ordered Mg0.25Cd0.5Zn0.25Se (space group R3m) was studied in r2SCAN+D3(BJ), where its heat of formation equals -0.9 eV per atom.
GeSi2 (space group I-4m2) (biaxial ε∥ = -2%, (001) plane) was studied in DFT-PBEsol, where its total energy per atom referenced to zero strain equals 8.650 meV/atom and its average in-plane stress (tensile positive) equals -3.361 GPa.
Within DFT-HSE06, ordered Sc0.25Ga0.5Al0.25N (space group Pmm2) (+3% axial strain along [100] at fixed cross-section) is found to have a computed lowest direct bandgap of 3.852 eV.
Zn4SSe2Te (space group P-4m2) was studied in DFT-HSE06, where its computed lowest direct bandgap equals 2.072 eV.
Within SG4, MoNTi (space group P4/nmm) (at the lattice parameters of HfMoN) (remark: without LO-TO splitting) is found to have a highest optical phonon frequency at Γ of 556 1/cm.
Within DSH, Hg3SeTe2 (space group C2) is found to have a computed electronic band gap of 1.6 eV.
ordered In0.5Ga0.5SbSeTe2 (space group Pm) was studied in rVV10, where its heat of formation equals -0.2 eV per atom.
Ba2CaO3 (space group Immm) was studied in DSH, where its computed electronic band gap equals 4.7 eV.